Relaxed structures from a DFT study of interstitial H near the interface of SiO2 on Ge(001)

They can include metastable forms and reference structures, such as a clean host or a free molecule. Learned potentials proposed many of the starting structures, and made any amorphous part.

A periodic cell (Ge192H9O142Si60, charge +1), relaxed in HSE06:
403
Lattice="11.3532 11.3532 0 -11.3532 11.3532 0 -0.0758 -0.4005 28.642" pbc="T T T"
O -0.027 5.705 0.374
O -5.709 11.202 0.372
O 5.63 11.216 0.371
O -0.035 17.057 0.378
Ge -1.514 10.115 0.621
Ge 9.831 10.124 0.604
Ge -4.421 6.868 0.797
Ge -4.446 18.226 0.783
Ge -1.076 4.381 0.88
Ge -1.085 15.731 0.879
Ge 3.659 3.7 1.032
Ge -6.846 10.038 1.039
Ge 4.502 10.045 1.038
Ge -4.661 12.459 1.034
Ge 6.689 12.463 1.033
Ge 3.654 15.038 1.032
Ge 1.139 6.792 1.129
Ge -9.353 13.218 1.072
Ge 1.998 13.199 1.09
Ge 1.131 18.15 1.123
Ge -0.184 8.577 2.144
Ge -2.951 16.812 2.123
Ge -0.197 19.938 2.125
Ge -2.916 5.472 2.153
Ge 0.058 2.736 2.29
Ge -5.702 8.329 2.318
Ge 5.635 8.33 2.314
Ge -8.502 11.31 2.335
Ge -2.91 11.263 2.261
Ge 8.44 11.265 2.255
Ge 0.052 14.084 2.294
Ge 2.717 5.468 2.415
Ge 2.842 11.288 2.36
Ge -5.894 14.075 2.358
Ge 5.461 14.08 2.359
Ge 2.715 16.822 2.4
Ge -1.599 18.396 3.52
Ge -1.539 7.027 3.574
Ge 1.323 9.836 3.639
Ge 9.885 12.685 3.638
Ge -4.336 15.465 3.65
Ge 7.025 15.468 3.646
Ge 1.306 21.234 3.594
Ge 4.18 6.941 3.713
Ge -4.256 9.768 3.712
Ge 7.082 9.775 3.699
Ge -1.463 12.675 3.651
Ge 4.185 18.282 3.7
Ge 1.323 4.121 3.869
Ge -7.141 12.623 3.868
Ge 4.213 12.625 3.866
Ge 1.328 15.481 3.862
Ge -0.222 16.956 5.022
Ge 2.765 19.819 5.006
Ge -0.136 5.624 5.103
Ge -2.872 8.362 5.136
Ge 2.734 8.395 5.08
Ge -0.063 11.243 5.098
Ge 11.288 11.264 5.092
Ge -2.906 14.064 5.087
Ge 8.453 14.073 5.088
Ge -5.727 16.887 5.111
Ge 5.645 16.898 5.115
Ge -2.897 19.716 5.128
Ge -5.685 11.18 5.164
Ge 5.659 11.178 5.167
Ge 2.758 14.041 5.236
Ge -8.582 14.052 5.231
Ge 1.085 18.587 6.294
Ge -1.515 4.17 6.519
Ge -4.305 6.955 6.544
Ge 1.328 6.988 6.536
Ge 7.023 6.958 6.536
Ge -7.178 9.795 6.537
Ge -1.458 9.801 6.534
Ge 4.173 9.777 6.529
Ge 9.869 9.823 6.51
Ge 7.087 12.616 6.539
Ge 4.294 15.412 6.549
Ge -1.534 15.522 6.526
Ge 1.329 1.285 6.579
Ge -4.287 12.635 6.552
Ge 1.333 12.616 6.586
Ge -7.136 15.487 6.573
H 2.051 17.507 7.128
Ge -0.086 2.745 7.941
Ge -5.742 8.37 7.93
Ge 5.593 8.363 7.944
Ge -0.089 14.084 7.927
Ge -2.91 5.546 7.988
Ge 2.767 5.558 7.952
Ge -0.061 8.398 7.991
Ge -8.591 11.217 7.966
Ge -2.881 11.211 7.961
Ge 2.766 11.193 7.974
Ge 8.47 11.211 7.972
Ge 5.676 14.005 7.999
Ge -5.722 14.052 7.977
Ge -2.935 16.902 7.981
Ge -0.117 19.806 8.029
Ge 3.014 16.666 8.203
Ge 1.356 4.127 9.377
Ge -7.096 6.999 9.441
Ge -1.49 6.967 9.407
Ge 4.189 6.959 9.378
Ge -9.988 9.829 9.42
Ge -4.338 9.795 9.358
Ge 1.351 9.809 9.419
Ge 7.014 9.782 9.355
Ge -7.159 12.626 9.383
Ge 4.2 12.6 9.388
Ge -1.481 12.661 9.357
Ge 9.882 12.661 9.355
Ge 1.325 15.406 9.447
Ge -4.321 15.474 9.41
Ge 7.056 15.468 9.413
Ge -1.508 18.304 9.409
Ge -0.076 -0.079 10.808
Ge 2.769 2.687 10.803
Ge -0.051 5.539 10.812
Ge 5.598 5.539 10.809
Ge -8.571 8.391 10.813
Ge -2.934 8.396 10.807
Ge 2.793 8.385 10.797
Ge 8.416 8.395 10.814
Ge -5.749 11.195 10.801
Ge 5.613 11.18 10.812
Ge -0.077 11.27 10.802
Ge -2.893 14.038 10.799
Ge 2.787 13.993 10.844
Ge 8.474 14.03 10.809
Ge -0.056 16.899 10.826
Ge 5.637 16.874 10.844
Ge -1.449 4.076 12.22
Ge 4.204 4.088 12.213
Ge 1.382 6.979 12.196
Ge 6.993 6.974 12.241
Ge -1.541 9.88 12.188
Ge 9.815 9.877 12.188
Ge -4.309 12.6 12.197
Ge 7.049 12.596 12.2
Ge -1.461 15.425 12.22
Ge 4.212 15.433 12.229
Ge 1.383 18.329 12.209
Ge 1.353 1.292 12.268
Ge -4.338 6.981 12.259
Ge -7.164 9.798 12.255
Ge 4.186 9.785 12.256
Ge 1.345 12.617 12.29
Ge -0.061 8.485 13.503
Ge -0.063 19.839 13.508
Ge -2.899 5.497 13.573
Ge 2.795 5.526 13.596
Ge -5.713 13.99 13.612
Ge 5.65 13.982 13.624
Ge -2.912 16.854 13.564
Ge 2.8 16.874 13.603
Ge -0.065 2.682 13.726
Ge -5.785 8.379 13.713
Ge 5.57 8.376 13.714
Ge -8.609 11.188 13.69
Ge -2.954 11.229 13.714
Ge 2.748 11.171 13.702
Ge 8.403 11.226 13.717
Ge -0.069 14.034 13.726
Ge -1.428 6.979 14.816
Ge -1.435 18.328 14.812
Ge -4.271 4.058 15.005
Ge -4.278 15.412 14.998
Ge 1.33 4.213 15.072
Ge 4.132 6.944 15.107
Ge 1.332 9.741 15.122
Ge -7.176 12.62 15.054
Ge 4.177 12.615 15.057
Ge 1.327 15.563 15.075
Ge 4.134 18.298 15.109
Ge 1.336 21.103 15.115
Ge -1.505 1.264 15.168
Ge -4.383 9.786 15.153
Ge 6.972 9.784 15.154
Ge -1.511 12.618 15.169
Ge 0.372 6.171 16.219
Ge 0.368 17.527 16.216
Ge 3.036 3.005 16.315
Ge 5.482 5.299 16.336
Ge -2.659 8.452 16.271
Ge 3.036 14.354 16.315
Ge 5.484 16.651 16.34
Ge -2.657 19.806 16.27
Ge -2.557 3.06 16.433
Ge 2.234 7.843 16.362
Ge -2.564 14.417 16.429
Ge 2.232 19.201 16.356
Ge -0.347 10.901 16.52
Ge 11.009 10.901 16.52
Ge -5.816 11.248 16.548
H -1.467 4.127 16.569
Ge 5.54 11.246 16.55
H -1.475 15.486 16.565
O -1.437 9.564 16.841
O -1.427 20.91 16.837
O 4.23 4.181 16.878
O 4.228 15.534 16.874
O -4.724 12.362 17.37
O 6.63 12.362 17.372
O 2.431 2.343 17.846
O -4.917 5.69 17.788
O -0.493 6.037 17.768
O -3.094 7.627 17.754
H 2.533 8.178 17.821
O -6.747 10.441 17.84
O 4.609 10.439 17.842
O 2.432 13.695 17.848
O -4.911 17.042 17.78
O -0.491 17.392 17.768
O -3.091 18.983 17.753
H 2.531 19.535 17.816
O -2.984 2.725 18.121
O -5.644 8.104 18.132
O 5.71 8.102 18.131
O -2.99 14.083 18.117
O -0.057 -0.017 18.215
O -0.059 11.338 18.215
Si -4.426 7.079 18.46
Si 6.931 7.078 18.456
Si -4.31 13.301 18.622
Si 7.046 13.3 18.625
O 1.252 4.5 18.758
O 1.253 15.853 18.759
Si -6.176 9.393 18.943
Si 5.179 9.39 18.943
O -5.477 14.329 19.005
O 5.882 14.332 19.008
Si 2.223 3.28 19.143
Si 2.226 14.633 19.144
Si 0.143 5.586 19.18
Si 0.145 16.94 19.18
O -2.39 10.591 19.354
O 8.964 10.59 19.352
Si -0.789 10.744 19.541
Si 10.565 10.744 19.541
O 3.576 3.964 19.656
O -4.935 10.009 19.741
O 6.421 10.004 19.741
O 3.579 15.317 19.652
O 0.816 6.879 19.884
O -0.273 9.261 19.902
O 0.82 18.233 19.883
O -0.27 20.615 19.903
O -7.288 8.894 19.98
O 4.067 8.892 19.981
O -4.056 12.459 19.966
O 7.297 12.456 19.968
O -0.962 4.914 20.125
O -4.088 7.013 20.058
O -0.961 16.269 20.124
O -4.083 18.364 20.053
Si -3.707 10.911 20.219
Si 7.648 10.907 20.218
Si -6.28 15.098 20.151
Si 5.075 15.098 20.152
O 1.646 2.411 20.374
O 1.651 13.764 20.376
O -5.734 16.559 20.474
O 5.618 16.559 20.483
O -0.488 0.392 20.771
Si 0.511 8.19 20.779
O -0.486 11.745 20.77
Si 0.513 19.543 20.779
O -1.793 2.637 21.228
Si -4.46 5.879 21.165
O -1.789 13.99 21.224
Si -4.458 17.231 21.158
Si -1.771 4.248 21.342
O -3.273 4.804 21.297
O 1.873 8.886 21.308
Si -1.77 15.601 21.339
O -3.273 16.153 21.293
O 1.875 20.238 21.311
Si -7.941 8.408 21.367
Si 3.41 8.408 21.367
O 3.384 6.786 21.501
O 3.385 18.139 21.499
O -6.263 14.328 21.572
O 5.088 14.324 21.572
O -3.48 10.648 21.786
O 7.877 10.644 21.785
Si -0.899 1.46 21.901
Si 1.633 2.911 21.918
O 1.698 4.555 21.853
Si -0.897 12.812 21.9
Si 1.635 14.264 21.919
O 1.7 15.909 21.852
O -0.275 7.683 22.107
O -0.273 19.033 22.106
Si 2.683 5.702 22.49
Si 2.686 17.055 22.489
O 0.371 2.182 22.582
O 6.495 6.393 22.648
O -7.156 9.099 22.6
O 4.192 9.102 22.6
O 0.372 13.535 22.582
O -1.041 4.618 22.742
O -4.859 6.393 22.657
O -1.039 15.971 22.739
O -8.469 13.796 22.806
O 2.884 13.797 22.811
Si -7.097 14.636 22.926
Si 4.257 14.636 22.927
O -1.671 12.031 23.085
O 9.681 12.03 23.086
O 3.883 4.846 23.171
Si -3.157 11.422 23.166
Si 8.195 11.419 23.165
O 3.886 16.199 23.171
O -4.164 12.661 23.396
O 7.186 12.657 23.393
O 1.775 6.584 23.497
O 1.778 17.937 23.497
Si 0.376 7.413 23.571
O -6.485 11.517 23.557
O 4.862 11.519 23.561
Si 0.379 18.764 23.569
Si -6.996 10.03 23.912
Si 4.351 10.032 23.913
Si -1.433 5.168 24.201
O -3.016 5.373 24.16
Si -4.292 6.331 24.181
O 0.63 8.854 24.24
Si -5.542 12.64 24.226
Si 5.81 12.64 24.227
O -6.231 14.092 24.15
O 5.126 14.094 24.151
Si -1.432 16.522 24.198
O -3.014 16.729 24.153
Si -4.293 17.683 24.172
O 0.634 20.206 24.236
O -3.374 10.373 24.37
O 7.977 10.371 24.369
O -0.659 6.559 24.46
O -0.655 17.911 24.459
O -3.83 7.818 24.562
O 7.517 7.817 24.557
O -8.441 10.208 24.593
O 2.907 10.207 24.598
O -5.86 9.415 24.899
O 5.488 9.415 24.897
Si -4.263 9.259 25.124
Si 7.084 9.258 25.12
Si -9.714 9.522 25.289
Si 1.635 9.521 25.295
O -1.127 4.155 25.426
O -5.222 5.734 25.389
O -1.13 15.509 25.424
O -5.224 17.078 25.374
O -5.254 12.372 25.802
O 6.101 12.373 25.802
O -3.057 13.81 26.069
O 8.299 13.811 26.069
O 2.215 8.343 26.241
O -10.548 10.594 26.178
O 0.802 10.593 26.187
O 2.221 19.701 26.237
Si -2.152 3.701 26.593
H -1.739 7.889 26.632
Si -2.156 15.054 26.59
H -1.753 19.229 26.631
O -3.851 9.304 26.698
O 7.493 9.3 26.695
Si -4.819 4.986 26.788
Si -4.477 13.42 26.758
Si 6.879 13.421 26.758
Si -4.824 16.338 26.777
O -3.191 4.922 26.946
O -5.345 14.802 26.852
O 6.01 14.803 26.853
O -3.196 16.276 26.941
Si -2.715 8.512 27.549
Si 8.628 8.508 27.544
Si 2.438 8.364 27.83
Si -10.539 10.878 27.773
Si 0.812 10.87 27.783
Si 2.438 19.72 27.826
O -1.419 3.244 27.948
O -1.42 14.597 27.944
O -5.414 5.759 28.09
O 5.926 5.772 28.066
O -9.69 12.222 28.051
O 1.667 12.211 28.066
H 3.944 3.659 28.241
O -7.41 8.784 28.213
O 3.94 8.797 28.207
O -4.151 12.827 28.209
O 7.203 12.829 28.208
H 3.929 14.998 28.238
O 2.05 6.926 28.41
O 2.036 18.283 28.401
O -9.879 9.536 28.456
O 1.468 9.526 28.463
O -0.604 11.033 28.54
O 10.748 11.035 28.525
O -3.326 7.469 28.6
O -3.336 18.829 28.606

A periodic cell (Ge192H9O142Si60, net moment 1 μB), relaxed in HSE06:
403
Lattice="11.3532 11.3532 0 -11.3532 11.3532 0 -0.0758 -0.4005 28.642" pbc="T T T"
O -0.034 5.714 0.376
O -5.707 11.201 0.369
O 5.622 11.224 0.375
O -0.047 17.064 0.379
Ge -1.523 10.119 0.631
Ge 9.826 10.126 0.608
Ge -4.433 6.874 0.802
Ge 6.88 6.87 0.772
Ge -1.084 4.39 0.889
Ge -1.099 15.739 0.885
Ge 3.656 3.716 1.032
Ge -6.852 10.048 1.044
Ge 4.492 10.054 1.046
Ge -4.669 12.464 1.038
Ge 6.681 12.469 1.041
Ge 3.644 15.045 1.037
Ge 1.132 6.798 1.136
Ge -9.356 13.237 1.056
Ge 1.986 13.207 1.095
Ge 1.121 18.156 1.124
Ge -2.979 16.819 2.11
Ge -0.207 19.944 2.127
Ge -2.928 5.477 2.16
Ge -0.19 8.583 2.152
Ge 0.055 2.742 2.288
Ge -5.716 8.334 2.325
Ge 5.627 8.336 2.314
Ge -8.517 11.331 2.319
Ge -2.918 11.271 2.268
Ge 8.435 11.271 2.257
Ge 0.045 14.098 2.301
Ge 2.712 5.476 2.423
Ge 2.836 11.3 2.369
Ge -5.904 14.08 2.362
Ge 5.452 14.088 2.366
Ge 2.706 16.83 2.405
Ge -1.624 18.397 3.502
Ge -1.547 7.031 3.579
Ge 1.318 9.844 3.645
Ge 9.882 12.691 3.641
Ge 1.304 21.251 3.579
Ge 4.176 6.949 3.719
Ge -4.265 9.772 3.714
Ge 7.075 9.781 3.701
Ge -1.467 12.683 3.656
Ge -4.341 15.467 3.65
Ge 7.012 15.478 3.657
Ge 4.166 18.296 3.714
Ge 1.319 4.123 3.872
Ge -7.152 12.623 3.866
Ge 4.201 12.639 3.877
Ge 1.31 15.499 3.873
Ge -0.242 16.997 5.005
Ge 2.72 19.832 4.995
Ge -0.141 5.626 5.105
Ge -2.881 8.365 5.141
Ge 2.73 8.402 5.085
Ge -0.066 11.251 5.104
Ge 11.281 11.262 5.09
Ge -2.907 14.073 5.093
Ge 8.445 14.076 5.089
Ge -5.729 16.892 5.113
Ge 5.621 16.898 5.127
Ge -2.898 19.723 5.124
Ge -5.698 11.178 5.169
Ge 5.656 11.188 5.168
Ge -8.587 14.052 5.235
Ge 2.756 14.066 5.246
Ge 1.067 18.592 6.266
Ge -1.522 4.171 6.521
Ge -4.318 6.958 6.545
Ge 1.324 6.991 6.538
Ge 7.025 6.962 6.536
Ge -7.195 9.779 6.529
Ge -1.463 9.805 6.535
Ge 4.172 9.786 6.532
Ge 9.858 9.833 6.514
Ge -4.291 12.635 6.55
Ge 7.083 12.622 6.546
Ge -1.523 15.538 6.517
Ge 1.324 1.281 6.579
Ge 1.331 12.629 6.587
Ge 4.287 15.418 6.584
Ge -7.138 15.488 6.573
H 2.042 17.568 7.187
Ge -0.09 2.744 7.94
Ge -5.761 8.359 7.94
Ge 5.594 8.367 7.943
Ge -0.079 14.103 7.936
Ge -2.918 5.548 7.988
Ge 2.765 5.559 7.952
Ge -0.065 8.401 7.993
Ge -8.593 11.21 7.965
Ge -2.884 11.213 7.965
Ge 2.765 11.204 7.975
Ge 8.463 11.218 7.962
Ge 5.674 14.01 7.989
Ge -5.723 14.052 7.978
Ge -2.927 16.906 7.979
Ge -0.123 19.812 7.981
Ge 3.027 16.654 8.228
Ge 1.354 4.125 9.375
Ge -1.494 6.968 9.407
Ge 4.191 6.962 9.376
Ge -4.343 9.788 9.355
Ge 1.351 9.815 9.418
Ge 7.017 9.786 9.354
Ge -7.16 12.621 9.379
Ge 4.201 12.609 9.388
Ge -1.475 12.667 9.352
Ge 9.879 12.656 9.353
Ge -4.317 15.476 9.405
Ge 7.049 15.468 9.413
Ge -1.488 18.313 9.392
Ge 1.359 21.162 9.402
Ge -7.078 6.959 9.458
Ge 1.365 15.395 9.457
Ge -0.07 -0.089 10.795
Ge 2.77 2.684 10.799
Ge -0.053 5.539 10.81
Ge 5.6 5.538 10.805
Ge -8.56 8.378 10.794
Ge -2.935 8.395 10.813
Ge 2.793 8.387 10.795
Ge 8.425 8.39 10.801
Ge -5.749 11.191 10.799
Ge 5.611 11.182 10.808
Ge -0.075 11.275 10.805
Ge -2.89 14.038 10.797
Ge 8.474 14.032 10.803
Ge -0.043 16.89 10.807
Ge -5.695 5.528 10.863
Ge 2.783 13.98 10.859
Ge -1.448 4.074 12.22
Ge 4.206 4.086 12.209
Ge 1.384 6.978 12.193
Ge 7 6.973 12.233
Ge -7.165 9.787 12.247
Ge -1.537 9.879 12.187
Ge 9.818 9.874 12.18
Ge -4.306 12.597 12.193
Ge 7.05 12.598 12.195
Ge -1.451 15.426 12.211
Ge 4.218 15.431 12.222
Ge 1.387 18.327 12.195
Ge 1.355 1.283 12.26
Ge -4.317 6.973 12.28
Ge 4.187 9.785 12.255
Ge 1.354 12.602 12.306
Ge -0.056 8.483 13.505
Ge -0.058 19.834 13.497
Ge -2.881 5.495 13.591
Ge 2.797 5.523 13.593
Ge -5.711 13.987 13.607
Ge 5.652 13.983 13.622
Ge -2.906 16.851 13.555
Ge 2.803 16.873 13.594
Ge -0.06 2.676 13.718
Ge -5.779 8.375 13.71
Ge 5.574 8.373 13.706
Ge -8.604 11.182 13.684
Ge -2.951 11.227 13.713
Ge 2.748 11.156 13.716
Ge 8.406 11.225 13.707
Ge -0.068 14.03 13.723
Ge -1.411 6.975 14.827
Ge -1.431 18.327 14.804
Ge -4.266 4.052 15.01
Ge -7.172 12.614 15.05
Ge -4.272 15.408 14.989
Ge 1.333 4.206 15.069
Ge 4.137 6.94 15.101
Ge 1.339 9.727 15.135
Ge 6.974 9.784 15.146
Ge 4.181 12.613 15.055
Ge 1.331 15.562 15.066
Ge 4.137 18.294 15.103
Ge 1.338 21.097 15.108
Ge -1.501 1.259 15.162
Ge -4.38 9.781 15.151
Ge -1.507 12.616 15.17
Ge 0.383 6.165 16.226
Ge 0.371 17.524 16.209
Ge 3.041 2.998 16.311
Ge -2.654 8.449 16.271
Ge 3.04 14.356 16.309
Ge -5.867 16.646 16.327
Ge 5.486 16.648 16.34
Ge 2.235 19.197 16.35
Ge -2.654 19.805 16.259
Ge -2.551 3.051 16.434
Ge 2.245 7.831 16.371
Ge -2.564 14.414 16.429
Ge -0.344 10.898 16.521
Ge 11.012 10.895 16.513
Ge -5.811 11.243 16.545
Ge 5.542 11.244 16.547
H -1.461 4.117 16.577
H -1.476 15.482 16.57
O -1.43 20.91 16.843
O 4.235 4.175 16.873
O -1.447 9.573 16.853
O 4.231 15.531 16.883
O -4.718 12.351 17.377
O 6.629 12.359 17.377
O -3.094 18.98 17.742
O 2.438 2.341 17.849
O -4.917 5.691 17.791
O -0.491 6.034 17.774
O -3.091 7.626 17.757
H 2.552 8.162 17.83
O -6.744 10.443 17.843
O 4.613 10.436 17.843
O 2.43 13.695 17.842
O -4.911 17.035 17.777
O -0.487 17.39 17.766
H 2.53 19.532 17.81
O -2.968 2.706 18.125
O -5.64 8.106 18.14
O 5.706 8.092 18.134
O -2.997 14.09 18.12
O -0.055 -0.022 18.212
O -0.058 11.337 18.22
Si 6.932 7.072 18.446
Si -4.422 7.079 18.461
Si -4.311 13.298 18.624
Si 7.054 13.295 18.626
O 1.233 4.48 18.775
O 1.278 15.87 18.754
Si -6.173 9.396 18.946
Si 5.181 9.384 18.942
O -5.489 14.315 19.007
O 5.903 14.343 19.009
Si 2.228 3.276 19.146
Si 2.227 14.632 19.138
Si 0.135 5.58 19.188
Si 0.155 16.943 19.174
O -2.389 10.589 19.363
O 8.963 10.592 19.352
Si -0.787 10.74 19.542
Si 10.564 10.746 19.537
O 3.574 3.984 19.645
O 6.424 9.993 19.743
O 3.585 15.289 19.67
O -4.936 10.013 19.751
O 0.817 6.868 19.894
O -0.272 9.255 19.899
O 0.821 18.238 19.881
O -0.276 20.618 19.913
O -7.287 8.896 19.984
O 4.067 8.893 19.983
O -4.05 12.462 19.972
O 7.288 12.45 19.973
O -4.076 18.357 20.044
O -0.979 4.923 20.132
O -4.084 7.012 20.061
Si -6.288 15.096 20.146
O -0.941 16.26 20.123
Si -3.706 10.912 20.224
Si 7.645 10.902 20.219
Si 5.088 15.097 20.155
O 1.676 2.399 20.385
O 1.625 13.772 20.364
O -5.723 16.547 20.476
O 5.609 16.568 20.482
O -0.49 0.398 20.765
Si 0.51 8.185 20.781
O -0.481 11.733 20.779
Si 0.514 19.545 20.781
Si -4.446 17.226 21.15
O -1.801 2.638 21.228
Si -4.466 5.883 21.167
O -1.778 13.986 21.227
Si -1.783 4.249 21.347
O -3.287 4.798 21.305
O 1.872 8.881 21.31
Si -1.756 15.598 21.337
O -3.258 16.153 21.288
O 1.875 20.24 21.314
Si -7.941 8.41 21.369
Si 3.41 8.406 21.366
O 3.385 6.783 21.498
O 3.385 18.141 21.502
O -6.289 14.321 21.566
O 5.122 14.33 21.578
O -3.477 10.649 21.792
O 7.875 10.64 21.787
Si -0.904 1.46 21.898
Si 1.636 2.907 21.924
O 1.697 4.552 21.854
Si -0.888 12.807 21.904
Si 1.636 14.264 21.909
O 1.701 15.909 21.853
O -0.278 7.685 22.11
O -0.269 19.028 22.108
Si 2.682 5.701 22.488
Si 2.688 17.053 22.49
O 0.366 2.183 22.577
O 6.504 6.396 22.636
O -7.155 9.101 22.602
O 4.189 9.098 22.601
O 0.383 13.529 22.585
O -1.048 4.616 22.745
O -4.865 6.398 22.659
O -1.029 15.968 22.739
O -8.478 13.8 22.834
O 2.898 13.791 22.779
Si -7.103 14.638 22.93
Si 4.267 14.633 22.919
O -1.667 12.031 23.09
O 9.678 12.028 23.083
O 3.883 4.849 23.171
Si -3.153 11.424 23.17
Si 8.192 11.417 23.165
O 3.888 16.195 23.167
O -4.16 12.664 23.394
O 7.183 12.655 23.393
O 1.774 6.585 23.493
O 1.783 17.933 23.501
Si 0.375 7.414 23.572
O -6.483 11.522 23.552
O 4.862 11.514 23.562
Si 0.384 18.763 23.572
Si -6.997 10.037 23.911
Si 4.349 10.027 23.915
O -6.222 14.098 24.145
O -3.009 16.732 24.142
Si -1.438 5.17 24.204
O -3.02 5.382 24.16
Si -4.297 6.337 24.183
O 0.63 8.854 24.241
Si -5.539 12.644 24.224
Si 5.808 12.636 24.23
O 5.118 14.087 24.153
Si -1.428 16.521 24.197
Si -4.289 17.684 24.162
O 0.639 20.207 24.232
O -3.374 10.379 24.376
O 7.975 10.371 24.37
O -0.657 6.558 24.461
O -0.651 17.909 24.46
O -3.836 7.826 24.561
O 7.519 7.817 24.553
O -8.444 10.219 24.587
O 2.906 10.204 24.6
O -5.862 9.424 24.901
O 5.488 9.409 24.896
Si -4.266 9.265 25.129
Si 7.084 9.255 25.121
Si -9.714 9.53 25.287
Si 1.633 9.521 25.299
O -1.134 4.155 25.428
O -5.227 5.739 25.39
O -1.133 15.507 25.423
O -5.228 17.073 25.352
O -5.256 12.374 25.799
O 6.1 12.372 25.804
O -3.061 13.813 26.068
O 8.295 13.811 26.073
O 2.209 8.343 26.245
O -10.555 10.602 26.168
O 0.801 10.596 26.186
O 2.226 19.712 26.234
Si -2.158 3.702 26.598
H -1.743 7.903 26.636
Si -2.162 15.058 26.59
H -1.765 19.224 26.638
O -3.857 9.308 26.702
O 7.489 9.299 26.694
Si -4.825 4.989 26.79
Si -4.481 13.423 26.759
Si 6.874 13.423 26.761
O -5.35 14.805 26.842
O 6.005 14.806 26.846
Si -4.832 16.343 26.762
O -3.197 4.925 26.942
O -3.204 16.281 26.928
Si -2.72 8.518 27.558
Si 8.621 8.509 27.554
Si 2.431 8.368 27.836
Si -10.55 10.889 27.764
Si 0.802 10.874 27.785
Si 2.432 19.729 27.827
O -1.428 14.605 27.945
O -1.424 3.251 27.953
O 5.908 5.789 28.036
O -9.708 12.24 28.034
O -5.421 5.759 28.092
O 1.656 12.214 28.069
H 3.95 3.69 28.246
O -7.416 8.786 28.218
O 3.93 8.81 28.209
O -4.161 12.834 28.209
O 7.193 12.835 28.213
H 3.917 14.997 28.241
O 2.046 6.93 28.415
O -9.882 9.553 28.447
O 2.017 18.293 28.393
O 1.454 9.528 28.462
O -0.619 11.032 28.53
O 10.735 11.037 28.51
O -3.334 7.46 28.591
O -3.354 18.832 28.611
